DFT results

Formula & Space group & Case & Theory & Remark & Result \\
\hline
magnesium fluoride (MgF2) & P42/mnm, No. 136 & rutile structure, uniaxial tensile stress along [100] & RPBE & - & true tensile stress (at 15% tensile strain) 9.70 GPa; true tensile stress (at 17.5% tensile strain) 10.5 GPa; true tensile stress (at 20% tensile strain) 10.8 GPa; true tensile stress (at 22.5% tensile strain) 10.8 GPa; true tensile stress (at 25% tensile strain) 10.5 GPa \\
P-4m2 GaAlAs2 with 6.8×10²⁰ Be atoms/cm³ occupying 6.25% of the Al positions & - & atomically ordered alloy, neutral dopants on a regular lattice, r2SCAN cell of the dopant-free crystal, SOC off & TASK on r²SCAN geometries & the same calculation in HSE06 missed its lab check & optical effective mass of the holes 0.480 m_e; unscreened plasma energy 1.40 eV \\
alpha-alumina & R-3c, No. 167 & F dopant on an O site complexed with an O-site vacancy, net magnetization 0 μB (q = +1), 1 μB (q = 0), metastable geometry for q = +1 & DD-r²SCAN & - & mass-weighted displacement ΔQ between the charge states (+1/0) 2.95 amu^½ Å; largest displacement of an atom between the charge states (+1/0) 0.43 Å \\
β-ZrF4(100) carrying one extra ZrF4 formula unit & - & added Zr atom (originally bonded to 6 F) carrying 3 H (the surface has 3 F fewer), surface unit cell of 1.54 nm² & r²SCAN+rVV10 & - & Bader charge of the Zr atom 2.56 e; total Bader charge of the ligands -1.46 e; outward displacement of the Zr atom -0.94 Å; length of the Zr atom's shortest bond to the surface 2.17 Å; number of the Zr atom's remaining bonds to the surface 4 \\
anatase TiO2 & I41/amd & Co on Ti's site, charge +2, spin 3/2, about C1 symmetry, nucleus: Ti with 6 O at 1.86 to 2.32 Å, 3.13 Å from the atom with the most spin & PBEsol on HSE06 geometries & not checked against measurements; a lower, rearranged state exists; another electronic state than HSE06's & quadrupole coupling eQVzz/h of ⁴⁷Ti 24.4 MHz \\
adsorbate-free Si(001)-(2x1) & - & band of the scissor of AsH2 bonded to Si (one mode per cell) at the reacting site after the step AsH3(g) → AsH2* + H* (at neighbouring atoms of two dimers in one row (bare Si and bare Ge)), 2.4 nm² supercell & PBEsol & not checked against measurements; the product may have lower forms & infrared intensity (per cell, field normal to the surface) 0.2 km/mol \\
inward-diffusion transition state of H at the ferromagnetic Ni(111) surface & - & 10.5 atoms of H per nm² adsorbed (5 per cell), weakest-bound atom between its most favourable site at most 2.15 Å below the surface and its most favourable site 2.15–4.3 Å below, the others remaining on the surface & rev-vdW-DF2 & - & vibrational frequency of H in the fixed host (lower of two modes across the path) 1647 cm⁻¹; vibrational frequency of H in the fixed host (higher of two modes across the path) 1681 cm⁻¹ \\
third intermediate in the aqueous cleavage of the Ge-O bond of Ge(OH)F2-OSiH3 (a cluster model of SiGe's oxide) by HCl & - & 3 further explicit waters, etchant at 1 mol/L, its parts already together, associative path; at this point: adduct & ωB97M-V/SMD//B3LYP-D4 & - & Ge-O Wiberg bond order (bond to the leaving group) 0.36; intrinsic atomic orbital charge on the central Ge 1.65 e; intrinsic atomic orbital charge on the leaving O -0.82 e; Ge-Cl Wiberg bond order (new bond) 0.69 \\
wurtzite ZnS with 25% Mg on the cation sublattice & - & unstressed, one Zn36Mg12S48 SQS, +P to −P along the lowest unconstrained path located, 48 f.u. switched & PBEsol & not checked against measurements & switching barrier 69.7 meV per formula unit \\
hydroxylated monoclinic HfO2(001), with 7.6 bridging OH per nm² & - & surface Hf atom (bonded to 6 O, and to S of the adsorbate; 1.1 Å below the adsorbate-free surface's top heavy atom) beside intact adsorbed H2S, coverage 0.95 per nm² & r²SCAN on r²SCAN+rVV10 geometries & - & Bader charge of Hf (ground state) 2.61 e; Bader charge of Hf (with the core hole, counting its charge) 2.73 e \\
uncoated GaN(10-10) substrate & - & ordered monolayer of the phosphonic acid C8H19O3P (R-PO(OH)2 → RPO3H* + H*, R = octyl, H* on a surface anion), molecules packed at 2.43 per nm², 2 to a cell & rev-vdW-DF2 & protons moved, so the layer isn't quite the equation's product & number of gauche bonds in the tails 0 per cell; mean number of bonds to the surface 2 per molecule; mean bond length from the molecule's O to the surface's Ga 1.85 Å \\
zircon-type hafnium silicate & - & N interstitial & r²SCAN & this charge state isn't settled & distance from the N atom to its nearest neighbour, O (charge +5) 1.24 Å; distance from the N atom to its nearest neighbour, O (charge +4) 1.23 Å; distance from the N atom to its nearest neighbour, O (charge +3) 1.26 Å; distance from the N atom to its nearest neighbour, O (charge -1) 1.51 Å; distance from the N atom to its nearest neighbour, Si (charge -3) 1.81 Å \\